Calculated properties

- Mo(110), with half a layer of O in threefold hollows (2×1), O atom (bonded to H and C; donating an H bond to O) of intact adsorbed EtCOOH, coverage 0.89 per nm²: r²SCAN ΔSCF on r²SCAN+rVV10 geometries (remark: its lab check passed, but had no case like this) O 1s binding energy (referenced to the Fermi level, calibrated to one measured line) 533.41 eV
- H_i defect in amorphous In-Ga oxide, cation ratio In:Ga = 3:1, E$_{F}$ at the CBM, referenced to ½H$_{2}$: r²SCAN (remark: a learned potential made the glass; not checked against measurements) standard deviation of the defect formation energy across sites (q = +1) 0.18 eV
- aqueous conversion of [PbCl(H2O)3]⁺ (distorted seesaw, singlet) to [PbCl(H2O)4]⁺ (square pyramidal, singlet), water gained or lost referenced to the liquid: PBE0-D3(BJ)/SMD//B3LYP-D4 with no outer waters (remark: not checked against measurements) ΔG° at 25 °C 6.5 kJ/mol
- free-standing HfO$_{2}$ slab (parent phase: polar orthorhombic Pca21, orientation: (001), cation layers: 6), ε$_{biaxial}$ = -3%, 1 OH⁻(ads) on P+ and 1 H⁺(ads) on P− per cell of area 25 Å², polar axis ∥ [001]: one-shot HSE06 on r²SCAN+rVV10 orbitals and geometries (remark: not checked against measurements) surface energy γ (mean of both faces, relative to the equally strained crystal and free H2O at 0 K) 1.3 J/m², energy relative to the bulk monoclinic (P21/c) phase without strain and free H2O at 0 K 503.9 meV per cation, bulk energy change from the unstrained monoclinic (P21/c) phase to the parent crystal at the slab's strain 175.8 meV per cation
- iridium monosilicide (No. 62), free-standing 0.44 nm diameter [100] nanowire, longitudinal transport at 300 K, one 6-atom Ir$_{3}$Si$_{3}$ unit per period: RPBE on rescaled r²SCAN geometries (remark: not checked against measurements; partly reconstructed from the ideal cut) ballistic conductance at E − E$_{F}$ = -0.2 eV 0.807 G₀, ballistic conductance at E − E$_{F}$ = -0.1 eV 0.841 G₀, ballistic conductance at E − E$_{F}$ = +0.1 eV 0.491 G₀, ballistic conductance at E − E$_{F}$ = +0.2 eV 0.837 G₀
- a-InZnO (In:Zn = 1:2), nearest metal to an H on metal at interstitial H (charge -1): r²SCAN ΔSCF (remark: not checked against measurements; a learned potential made the glass; without the cell's charged background, about 0.2 eV higher per unit of positive charge; some sites may ionize in a larger cell; some sites aren't minima in HSE06; some sites include a lasting rearrangement of the glass; most sites probably have a lower form) Zn 2p ⟨ΔE$_{b}$⟩ over 7 Zn sites (zero at the mean Zn binding energy of the film without defects) 0.09 eV, minimum Zn 2p core-level shift (CLS) across 7 Zn sites, referenced to the mean Zn binding energy in the defect-free film -0.35 eV, Zn 2p core-level binding energy shift relative to the Zn average in the defect-free film (maximum over 7 sites where the atom is Zn) 0.30 eV
- NH3 adsorbed on α-cristobalite SiO2(101) with 2.4 OSiMe3 and 2.4 OH per nm², coverage 0.61 per nm², intact: RPBE-D3//r²SCAN+rVV10 (remark: not checked against measurements; one of several forms of this termination) E$_{ads}$ (negative for stable adsorption) -0.67 eV
- the gas-phase reaction Al(dmap)I2 → Al(CH3NCH2CH(CH3)O)I2 + CH3, dmap: 1-dimethylamino-2-propoxide: a collision-limit estimate on r²SCAN-D4//PBE0-D3(BJ) with Lindemann falloff (remark: not checked against measurements) upper bound on the rate constant as log10(k/s⁻¹), 300 °C, 100 Pa N$_{2}$ -5.4
- non-crystalline InGaZnO$_{4}$ with 6.9 surface OH per nm², reaction O-H* + O-MoF5* → (O)2MoF4* + HF (later ligand exchange; following O-H* + MoF6 → O-MoF5* + HF; the grafted Mo is bonded to one O and one OH of the surface), lateral cell area of 1.16 nm²: RPBE//r²SCAN+rVV10 (remark: not checked against measurements; one patch of a glass that a learned potential made) energy change of reaction, final state = separated products 0.30 eV, reaction energy to separated products at the most favourable site found -0.22 eV, ΔE$_{rxn}$ (adsorbed products, before desorption) 0.16 eV, desorption energy of the gaseous product 0.15 eV
- a-Si$_{3}$N$_{4}$ with 4.3 NH$_{2}$/nm² and 4.3 NH/nm², 1-hexyne adsorbed, slab cell with a surface area of 1.16 nm²: HSE06-D3(BJ)//r²SCAN+rVV10 (remark: not checked against measurements; one patch of a glass that a learned potential made; the slab has a lower form) molecular ΔE$_{ads}$ (negative for binding) -0.87 eV
- gaseous MgCl(OEt), name: chloro(ethoxo)magnesium: ωB97M-V//ωB97X-D3(BJ) cation energy change on optimisation from the neutral molecule's geometry -0.42 eV, energy change of the anion on relaxation from the neutral geometry -0.45 eV
- CH3 adsorbed on Al-terminated RuAl(100) precovered with 7.4 CH3 per nm², lateral cell area: 1.07 nm²: rev-vdW-DF2 (remark: this method missed its lab check on clean surfaces; the layer rearranges into a higher form than its reference, and a lower one may exist) adsorption energy (negative values indicate binding) -1.50 eV, change in adsorption energy relative to the clean surface (positive = weaker binding) 0.85 eV